First-principles data

- rhombohedral InAl₆P₇ in R3m: DFT-PBEsol computed E_g^dir 1.959 eV
- V2Se5 in Pmmn: DFT (r2SCAN) orientationally averaged effective hole mass (harmonic average) 0.770 m_0
- tetragonal FePt₂Ag in P4/mmm: PET-OMat-S (machine-learned potential) incompressibility 151 GPa
- tetragonal CdCuO₂ in I-42d: DFT-PBEsol magnetization M 0.23 μB per atom